DFT results

| crystal | case | method | remark | isotropic ²⁷Al hyperfine coupling a [MHz] | axial ²⁷Al hyperfine coupling b (A∥ = a + 2b) [MHz] |
|---|---|---|---|---|---|
| 2H-aluminum nitride | nearest-neighbor C_N–Li_Al pair, charge 0, spin 1/2, about Cs symmetry, nucleus: Al with 3 N at 1.87 to 1.89 Å and 1 C at 2.21 Å, 2.21 Å from the atom with the most spin, mean of 2 alike | DD-PBE0 on HSE06 geometries | this charge is never the stable one; the isotropic part lacks core polarization | 23.7 | 9.37 |